According to r2SCAN meta-GGA, RuTa$_5$ (C2/m) (-3% uniaxial strain along [010]) has a longest Ta bond length in the first coordination shell of 3.354 Å and a ⟨ε$_⊥$⟩ of 1.139 %.